DFT results

crystal, space group, case, theory, remark, result
antipolar o-ZrO2 (Pbca) with 12.5% of cation sites occupied by Sc and 12.5% by Ta, -, "0 GPa, Zr24Sc4Ta4O64 quasirandom supercell, single configuration", r2SCAN meta-GGA, not checked against measurements, shortest edge length of the pseudo-cubic unit cell 5.012 Å; length of the middle pseudocubic axis 5.072 Å; long-axis lattice parameter of the pseudocubic cell 5.237 Å
aqueous Si-F bond hydrolysis in the fluorinated SiO2 cluster model Si(OSiH3)3-F with HF assistance, -, "3 additional explicit H₂O, etchant at 1 mol L⁻¹, associative reaction path", r2SCAN-D4/SMD//B3LYP-D4, this method missed its lab check; the change with temperature is unreliable, log10 of the Eyring rate constant per bond (s⁻¹) at 80 °C and 1 M etchant 0.1
interstitial H in a-InGaZnO4 at a reduced density of 4.75 g/cm³, -, -, HSE06 (relaxed in HSE06), a learned potential made the glass; not checked against measurements; in r2SCAN it would probably ionise first at some sites; a larger cell would probably lower r2SCAN's barrier at some sites, "σ of the lowest single-hop energy barrier over sites, metal-bound H → hydroxyl, charge -1 0.43 eV"
the gas-phase dissociative ionization e⁻ + SiCl2(SH) → SiCl2⁺ + SH + 2 e⁻, -, -, PBE0-D3(BJ)//ωB97X-D3(BJ), not checked against measurements, thermodynamic threshold (T = 0 K) 11.65 eV
"Re single atom on pristine 2D hexagonal bilayer SiO2, free-standing", -, -, r2SCAN+rVV10, this method missed its lab check, "ΔE at the most stable site vs. bulk Re 7.80 eV; saddle-point energy for Re permeation through the sheet, relative to bulk Re 8.98 eV"
vapor-phase elimination of atomic F from MoFCl5 to give MoCl5, -, -, PBE0-D3(BJ)//ωB97X-D3(BJ), not checked against measurements, ΔE_diss(0 K) 2.71 eV
MoBe12, "I4/mmm, no. 139", r2SCAN-relaxed structure, r2SCAN + Boltzmann transport with a constant mean free path, "this method missed its lab check; the mean Hall coefficient's sign depends on the scattering that is assumed; the bands' parts of the mean Hall coefficient nearly cancel, so unequal scattering could change even its sign", ordinary low-field Hall coefficient R_H for B ∥ a at 295 K (negative for electrons) -0.993 ×10⁻¹⁰ m³/C; low-field ordinary Hall coefficient R_H at 295 K for B ∥ c 0.490 ×10⁻¹⁰ m³/C; direction-averaged ordinary low-field Hall coefficient R_H at 295 K (negative for electrons) -0.499 ×10⁻¹⁰ m³/C
the gas-phase dissociative ionization e⁻ + GaMe2(SiMe3) → GaMe2⁺ + SiMe3 + 2 e⁻, -, -, ωB97M-V//ωB97X-D3(BJ), not checked against measurements, thermodynamic threshold (T = 0 K) 8.86 eV
the reaction CH3C(CH3)N* → CH3C(CH2)N* + H* on Co/Si-terminated CoSi(100), -, -, harmonic transition-state theory on RPBE//rev-vdW-DF2, -, "log10 of the forward rate coefficient in s⁻¹ at 200 °C -0.4; log10 of the forward rate coefficient in s⁻¹ at 300 °C 1.7; log10 of the forward rate coefficient in s⁻¹ at 400 °C 3.2; lg(k_rev/s⁻¹) at 300 °C, site-normalised, unit coverages 8.6"
Σ7 (321)[-111] symmetric tilt grain boundary in bcc Mo, -, "pulled along its normal at 0 K with the lateral lattice held, 30-site bicrystal 2.7 Å across at its narrowest with boundaries 13 Å apart, 450 eV cutoff, strain counted from the clean bicrystal's length", r2SCAN meta-GGA, not fully relaxed, maximum void radius (center to nearest nucleus) at 12% strain 2.9 Å; largest lateral slip between neighbouring atoms (at 12% strain) 1.3 Å
"hydroxylated α-cristobalite SiO2(101) (single silanols, 4.9 OH/nm²)", -, "O atom (in a molecule with no bond to the surface; bonded to H and C; accepting an H bond from O, donating an H bond to O) of intact adsorbed acetylacetone (enol), adsorption density 0.61 nm⁻²", r2SCAN ΔSCF on r2SCAN+rVV10 geometries, not checked against measurements, core-level O 1s binding-energy shift (relative to O bonded to H and C in gaseous Hacac) 0.54 eV; initial-state part of the O 1s shift (relative to O bonded to H and C in gaseous Hacac) 1.25 eV; final-state (screening) part of the O 1s shift (relative to O bonded to H and C in gaseous Hacac) -0.71 eV
adsorbate-free Cu(111), -, "band of the C-H stretch of CH bonded to two C (4 modes per cell) at the reacting site after the step aniline → NHPh* + H* (aniline dissociates at a bond to H), 0.9 nm² per periodic cell", rev-vdW-DF2, not checked against measurements; the product may have lower forms, infrared intensity per cell for polarization perpendicular to the surface 1.7 km/mol